First-principles data

Calculations on F at the coincidence interface of Mo(110) with bcc Ta(110) (most stable site, one solute atom per 0.63 nm², matched at 9:8 surface cells, rotated by 19.5°, Ta strained by 1.1% and 1.1%) with DFT-r2SCAN (remark: an idealized interface, with no sites tried inside the Ta; an atom of the conductor has entered the other material; a lower, rearranged form isn't counted) yield a shortest F-Ta distance from the solute of 2.15 Å, a shortest F-Mo distance from the solute of 2.70 Å, a net Bader charge of the F solute of -0.84 e and a F solute Voronoi volume of 15.1 Å3.